First-principles data

CuAu-ordered CuAlSe2 (P-4m2) was studied in DFT-HSE06, where its calculated bandgap equals 2.14 eV. In experiments on CuAlSe2 (chalcopyrite, I-42d), the band gap is 2.71 eV.